## InGaZnO4 with an amorphous structure, Ga atom (bonded to 4 O; 3.48 Å from the defect) at an O vacancy (charge 0; the missing O was bonded to 3 In and 1 Ga; nearest metals In at 1.7 Å, In at 2.2 Å, Ga at 2.2 Å, In at 2.3 Å and Ga at 3.5 Å)
r2SCAN results
remark: not checked against measurements; a learned potential made the glass; it may ionize in a larger cell; with the core hole its sign may differ
Ga 1s XPS binding energy shift (initial-state approximation) referenced to the mean of all Ga sites in the defect-free film: -0.03 eV
change in the atom's initial-state Ga 1s binding energy on introducing the defect: 0.14 eV